crystal; symmetry; method; result
rhombohedral Na2NbNO6; R32; PBEsol; calculated energy band gap 1.9 eV
tetragonal ScMn4Al8; I4/mmm; PBE; formation enthalpy -0.3 eV/atom